{"formula": "Sc2InGaN4", "sg": "Pm", "case": "in the Sc2InAlN4 lattice", "xc": "PBE0", "calculated minimum direct band gap [eV]": 3.573}
{"formula": "YRhH6", "sg": "R-3m", "case": "in the LaRhH6 lattice", "xc": "DFT-PBEsol", "calculated minimum direct band gap [eV]": 1.925}
{"formula": "Ga7AlS8", "sg": "P3m1", "case": "uniaxial [11-20] strain of +0.5%", "xc": "HSE06+D3(BJ)", "calculated minimum direct band gap [eV]": 2.736, "elastic strain energy [meV atom⁻¹]": 0.187, "σ (uniaxial, tension positive) [GPa]": 0.573}
{"formula": "Pb3SeTe2", "sg": "Immm", "case": "+2% biaxial strain in (001), no Poisson relaxation", "xc": "hybrid DFT (HSE06)", "calculated minimum direct band gap [eV]": 1.066, "elastic strain energy [meV atom⁻¹]": 8.185, "average in-plane stress (σ_xx + σ_yy)/2 (tensile > 0) [GPa]": 1.905}